{"compound": "Nb5Ru", "space_group": "P4/mmm", "method": "SevenNet-l3i5 (machine-learned potential)", "formation energy per atom [eV/atom]": -0.12}
{"compound": "Cs2NaInBr2Cl4", "space_group": "I4/mmm", "method": "r²SCAN+D3(BJ)", "CBM effective mass [m₀]": 0.43}
{"compound": "Ag3ScSr2", "space_group": "P4/mmm", "method": "DFT-r2SCAN", "D(E) averaged from about 0.2 eV below to about 0.2 eV above EF [states/eV per atom]": 0.760, "direction-averaged Drude plasma frequency [eV]": 4.286, "basal-plane Drude plasma energy ħω_p [eV]": 4.668, "free-carrier plasma energy in the c direction [eV]": 3.396, "directionally averaged resistivity–mean free path product [10⁻¹⁶ Ω m²]": 13.76, "(ρλ)_ab [10⁻¹⁶ Ω m²]": 11.99}
{"compound": "AgAl3As2Te2", "space_group": "P-4m2", "method": "PBEsol+D3(BJ)", "remark": "without LO-TO splitting", "ω_max(Γ) [cm-1]": 380}
{"compound": "Cs2F5MoO", "space_group": "I4mm", "system": "biaxial ε∥ = -1.2%, (001) plane", "method": "DFT-HSE06", "out-of-plane strain ε⊥ for the (001) orientation [%]": 1.270}
{"compound": "I2K3N4Na", "space_group": "Cm", "method": "HSEsol", "average volume per atom [Å^3/atom]": 27.0}
{"compound": "Cl2OZn2", "space_group": "P-3m1", "method": "M06-SX", "theoretical minimum direct band gap [eV]": 3.565}
{"compound": "InSTe", "space_group": "Cmcm", "method": "DFT-PBEsol", "lowest optical phonon frequency at Γ (imaginary shown as negative) [cm-1]": -61.19}
{"compound": "ordered Ti0.75Hf0.25Al2", "space_group": "P3m1", "method": "DFT-HSE06", "D(E) averaged from about 0.4 eV below to about 0.4 eV above EF [states/eV per atom]": 0.281}
{"compound": "AsGa3InP3", "space_group": "R3m", "system": "biaxial ε∥ = -1%, (0001) plane", "method": "DFT-HSE06", "lowest optical phonon frequency at Γ (imaginary shown as negative) [cm-1]": 47.41}
{"compound": "CaRhSi3", "space_group": "I4mm", "method": "DFT-PBEsol", "formation energy per atom [eV/atom]": -0.69}
{"compound": "AgAlSe2", "space_group": "P42/m", "method": "DFT-PBEsol", "formation energy per atom [eV/atom]": -0.50}